Calculated properties

TlLiMg$_{2}$Se$_{4}$ (Cm) | r2SCAN | ΔE$_{f}$ -1.09 eV per atom
Ga$_{4}$BAs$_{3}$Sb$_{2}$ (R3m) | SG4 | ΔE$_{f}$ 0.05 eV per atom
Zn$_{2}$Cd$_{2}$CaS$_{5}$ (R3m) | HSE06 | ΔE$_{f}$ -1.05 eV per atom
BiLuO$_{4}$ (C2/c) | SevenNet-l3i5 (machine-learned potential) | ΔE$_{f}$ -2.03 eV per atom